Simulation summary

Compound & Space group & Case & Functional & Remark & Surface energy γ [J/m2] \\
\hline
Ba2Ag2AsSb & P-6m2 & (11-20) surface, 9.4 Å film & r2SCAN meta-GGA & - & 0.72 \\
Ga$_{2}$AlN$_{2}$As & Imm2 & (100) surface, film 3.4 angstroms in thickness & HSE06 hybrid DFT & doubtful: it includes the strain energy of another functional's geometry & 0.60 \\
Ta$_{2}$MoPd & P4/mmm & (110) surface, film 6.9 angstroms in thickness & r²SCAN+SOC & - & 2.40 \\
ScZrRuAg & P4mm & (110) surface, 6.7 Å film & HSE06 hybrid DFT & doubtful: it includes the strain energy of another functional's geometry & 1.52 \\
Mn$_{3}$P & I$\bar{4}$ & (100) surface, film 8.8 angstroms in thickness & DFT (PBEsol) & doubtful & 2.63 \\
La$_{3}$As$_{2}$S & P$\bar{3}$m1 & (11$\bar{2}$0) surface, film 12.8 angstroms in thickness & PET-MAD-S 1.6 (machine-learned potential) & - & 1.22 \\
Pd$_{2}$AuBi & Fm$\bar{3}$m & (110) surface, film 4.6 angstroms in thickness & r2SCAN meta-GGA & - & 0.83 \\
In3N2P & Imm2 & (100) surface, 3.7 Å film & BEEF-vdW & doubtful: it includes the strain energy of another functional's geometry & 0.73 \\
Cd$_{2}$Hg$_{2}$ZnS$_{5}$ & Cm & (010) surface, film 4.1 angstroms in thickness & HSE06 hybrid DFT & - & 0.24 \\
TaVB$_{4}$ & P6/mmm & (11$\bar{2}$0) surface, film 7.6 angstroms in thickness & DFT (PBEsol) & - & 3.10 \\
Zr2TiAu & P4/mmm & (110) surface, 4.4 Å film & PET-OMAD-S (machine-learned potential) & - & 1.41 \\
CuGeSiP3 & Cm & (010) surface, 3.7 Å film & DFT (PBEsol) & - & 0.76 \\